B2 YAg(100)/tetragonal BaWO4(001) interface by r2SCAN+rVV10 → shortest distance across 2.19 Å, interface dipole 0.948 eV